First-principles data

hole-induced peroxide defect in amorphous In₂O₃ (self-trapped holes, net charge +2), on atoms within a few Å of an O site at the top of the valence band, originally bonded to In at 2.09 Å, In at 2.15 Å, In at 2.25 Å / r²SCAN (remark: a learned potential made the glass; not checked against measurements, and a related check on crystals missed; one site in one model) / (0/2+) defect level below the bottom of the conduction band 0.86 eV / (0/2+) defect level above the top of the valence band 0.32 eV
interstitial O₂ molecule in amorphous In-Ga-Zn oxide (In:Ga:Zn = 1:2:1), at a site beside a void where it rests at charge 0 as a triplet O2 molecule, with O bonded to In at 2.59 Å, and O bonded to In at 2.45 Å / HSE (remark: a learned potential made the glass; not checked against measurements, and a related check on crystals missed; one site in one model) / (2-/0) defect level below the bottom of the conduction band 0.94 eV
amorphous indium gallium oxide (In:Ga = 1:1 in atomic ratio) with interstitial oxygen, at a site where it rests at charge 0 as a peroxide ion, with O bonded to Ga at 1.90 Å, In at 2.43 Å, and O bonded to In at 2.12 Å, In at 2.14 Å / r²SCAN (remark: a learned potential made the glass; not checked against measurements, and a related check on crystals missed; a single hole may be bound too weakly; one site in one model) / (-/0) defect level below the bottom of the conduction band 0.49 eV / (2-/-) defect level below the bottom of the conduction band 0.75 eV / (-/0) defect level above the top of the valence band 1.04 eV / (2-/-) defect level above the top of the valence band 0.79 eV
single O₂ molecule in an interstitial position in low-density (4.75 g/cm³) amorphous InGaZnO₄, at a site beside a void where it rests at charge 0 as a triplet O2 molecule, with O bonded to no metal, and O bonded to no metal / r²SCAN (remark: a learned potential made the glass; not checked against measurements, and a related check on crystals missed; one site in one model) / (-/0) defect level below the bottom of the conduction band 0.30 eV
F_O in amorphous In-Ga-Zn-O (In:Ga:Zn = 1:1:2), at an O site originally bonded to Zn at 1.92 Å, Zn at 1.95 Å, In at 2.11 Å / HSE (remark: a learned potential made the glass; not checked against measurements; one site in one model; includes a lasting rearrangement of the glass) / (-/+) defect level below the bottom of the conduction band -0.32 eV
N_O in amorphous Ga-Zn oxide (Ga:Zn = 2:1), at an O site originally bonded to Ga at 1.84 Å, Ga at 1.86 Å, Ga at 1.89 Å / HSE06 (relaxed in HSE06) (remark: a learned potential made the glass; not checked against measurements, and a related check on crystals missed; the RPA puts such levels lower in energy; one site in one model) / (-/+) defect level below the bottom of the conduction band 1.32 eV
oxygen interstitial defect in amorphous In-Ga-Zn oxide of metal composition In:Ga:Zn = 3:2:1, at a site where it rests at charge 0 as a peroxide ion, with O bonded to In at 2.14 Å, In at 2.14 Å, and O bonded to Zn at 1.96 Å, In at 2.24 Å, Zn at 2.30 Å / DD-PBE0 (remark: a learned potential made the glass; not checked against measurements, and a related check on crystals missed; a single hole may be bound too weakly; one site in one model) / (-/0) defect level below the bottom of the conduction band 1.37 eV / (2-/-) defect level below the bottom of the conduction band 1.50 eV / (-/0) defect level above the top of the valence band 1.91 eV / (2-/-) defect level above the top of the valence band 1.78 eV
oxygen interstitial defect in amorphous In-Ga-Zn oxide of metal composition In:Ga:Zn = 4:1:1, at a site where it rests at charge 0 as a peroxide ion, with O bonded to In at 2.22 Å, In at 2.30 Å, In at 2.30 Å, and O bonded to In at 2.16 Å, In at 2.17 Å / HISS (remark: a learned potential made the glass; not checked against measurements, and a related check on crystals missed; one site in one model; includes a lasting rearrangement of the glass) / (2-/0) defect level below the bottom of the conduction band 1.12 eV / (2-/0) defect level above the top of the valence band 1.86 eV
oxygen interstitial defect in amorphous In-Ga-Zn oxide of metal composition In:Ga:Zn = 3:1:1, at a site where it rests at charge 0 as a peroxide ion, with O bonded to Zn at 2.00 Å, In at 2.19 Å, In at 2.21 Å, and O bonded to In at 2.33 Å, In at 2.42 Å, Zn at 2.50 Å, In at 2.55 Å / HSE (remark: a learned potential made the glass; not checked against measurements, and a related check on crystals missed; a single hole may be bound too weakly; one site in one model) / (-/0) defect level below the bottom of the conduction band 0.58 eV / (2-/-) defect level below the bottom of the conduction band 0.87 eV / (-/0) defect level above the top of the valence band 1.54 eV / (2-/-) defect level above the top of the valence band 1.25 eV
N_O in amorphous In-Ga oxide (In:Ga = 1:2), at an O site originally bonded to Ga at 1.84 Å, Ga at 1.88 Å, In at 2.17 Å / HSE06 (relaxed in HSE06) (remark: a learned potential made the glass; not checked against measurements, and a related check on crystals missed; one site in one model) / (-/0) defect level below the bottom of the conduction band 0.94 eV / (-/0) defect level above the top of the valence band 1.91 eV
hydrogen interstitial defect in amorphous In-Ga-Zn oxide of metal composition In:Ga:Zn = 1:3:6, 154-atom sample no. 5 / DD-PBE0 (remark: a learned potential made the glass; not checked against measurements) / +1/-1 charge-state transition level measured downward from the CBM (each charge at its preferred site, non-hydride configurations excluded at -1) -0.25 eV / trap depth below EC of the (+1/-1) level, with the energetically preferred site taken for each charge -0.20 eV
N_O in amorphous In-Ga-Zn-O (In:Ga:Zn = 2:3:1), at an O site originally bonded to Ga at 1.84 Å, Ga at 1.85 Å, In at 2.16 Å / HSE (remark: a learned potential made the glass; not checked against measurements, and a related check on crystals missed; a single hole may be bound too weakly; one site in one model) / (0/+) defect level below the bottom of the conduction band 1.84 eV / (-/0) defect level below the bottom of the conduction band 0.92 eV / (0/+) defect level above the top of the valence band 0.89 eV / (-/0) defect level above the top of the valence band 1.81 eV
vacant O site in amorphous In–Zn oxide (In:Zn = 5:1), mean over sites / HISS (remark: a learned potential made the glass; not checked against measurements; leaves out sites that trap nothing, so probably too deep for the whole film; some of its traps are shallow in r2SCAN, and may ionise in a larger cell) / (0/2+) defect level below the bottom of the conduction band -0.29 eV / E_CBM − ε(+2/0), with any energy-lowering hop made in each charge state -0.62 eV / ε(+2/0) below the CBM, with both charge states at the same site -0.05 eV
oxygen interstitial defect in amorphous In-Ga-Zn oxide of metal composition In:Ga:Zn = 2:1:3, at a site where it rests at charge 0 as a peroxide ion, with O bonded to Zn at 1.99 Å, Zn at 2.01 Å, Zn at 2.41 Å, and O bonded to Zn at 2.05 Å, Zn at 2.18 Å, In at 2.27 Å / r²SCAN (remark: a learned potential made the glass; not checked against measurements, and a related check on crystals missed; the RPA puts such levels lower in energy; one site in one model; includes a lasting rearrangement of the glass) / (2-/0) defect level below the bottom of the conduction band 0.39 eV
hydrogen interstitial defect in amorphous In-Ga-Zn oxide of metal composition In:Ga:Zn = 10:1:1, 177-atom sample no. 6 / HISS (remark: a learned potential made the glass; not checked against measurements) / +1/-1 charge-state transition level measured downward from the CBM (each charge at its preferred site, non-hydride configurations excluded at -1) -0.90 eV / trap depth below EC of the (+1/-1) level, with the energetically preferred site taken for each charge -0.90 eV
F_O in amorphous In-Ga-Zn-O (In:Ga:Zn = 5:1:6), at an O site originally bonded to In at 2.03 Å, Zn at 2.05 Å, In at 2.09 Å, Zn at 2.44 Å / HISS (remark: a learned potential made the glass; not checked against measurements; one site in one model; in a larger cell the conduction band may take its electrons) / (-/+) defect level below the bottom of the conduction band -0.79 eV